formula	space group	case	theory	remark	result
GeSi4	R3m, #160	-	GGA-PBE	-	mean atomic volume 21 Å^3/atom
half-Heusler titanium cobalt antimonide	F-43m, #216	uniaxial strain ∥ [110]: +2.4%	GW (G0W0 from PBE)	-	calculated energy band gap 1.4 eV
WCrS4	P-6m2	on the lattice of WCrSe4	rev-vdW-DF2	doubtful	electronic DOS in a window of about ±0.2 eV centered on the Fermi energy 0.144 states/eV per atom
AlB3P4	Imm2, #44	-	DFT-LDA	-	calculated energy band gap 0.5 eV
SnGeSi2O8	P321	P321 order with 0% unlike pairs	GGA-PBEsol	-	energy relative to the P3 ordering 9.252 meV atom⁻¹
VF2Cl	P4/mmm, #123	biaxially strained by +1.5% in the (110) plane	GGA-PBE	-	strain perpendicular to the (110) plane -1.329 %
GaAl4P4As	R3m	at 8 GPa	GFN1-xTB (tight binding)	-	mean atomic volume 20 Å^3/atom
KSbO3	R-3	-	GGA-PBEsol	doubtful: it includes the strain energy of another functional's geometry	formation enthalpy -1.7 eV atom⁻¹
Sc2AlBiO6	R3	-2% biaxial strain in the (0001) plane	GGA-PBEsol	-	length of lattice vector a 5.277 angstrom; lattice constant c 13.97 angstrom; D_calc 6.237 g cm⁻³; ⟨dNN⟩ 1.990 angstrom; min. Bi–1NN distance 2.293 angstrom; distance from bismuth to the furthest atom in its first coordination sphere 2.438 angstrom
Al3Ga3N2P4	Cm, #8	biaxially strained by -0.8% in the (010) plane	DFT-LDA	-	elastic strain energy 1.463 meV atom⁻¹; avg. in-plane stress (+ = tension) -1.711 GPa
Zn2HgSeTe2	P3m1, #156	biaxially strained by +1.5% in the (10-10) plane	Stillinger-Weber (force field)	without LO-TO splitting	highest Γ-point phonon frequency 289 1/cm
cubic BaZrO3	Pm-3m	-2.4% uniaxial strain along [111]	DFT-LDA	-	harmonic mean of the directional hole effective masses 1.197 m_0; elastic strain energy 6.206 meV atom⁻¹; uniaxial stress (tension positive) -5.662 GPa